Calculations on the reaction [C2H2N3]* + MoO2Cl2 → Cl* + [C2H2N3]MoO2Cl at a full inhibitor layer of 1,2,4-triazole (bound by triazole + NH2* → C2H2N3* + NH3; 3.4 per nm²) on a-Si3N4 with an areal density of 4.3 per nm² for NH2 and 4.3 per nm² for NH (1.16 nm² surface unit cell) with r2SCAN+rVV10 (remark: an unconfirmed saddle; one patch of a glass that a learned potential made; the slab has a lower form) yield a dTS(Mo–N), reacting atoms of 3.20 Å, a dTS(Cl–Si), reacting atoms of 2.15 Å, a dTS(Mo–Cl), reacting atoms of 2.67 Å and a dTS(N–Si), reacting atoms of 3.01 Å.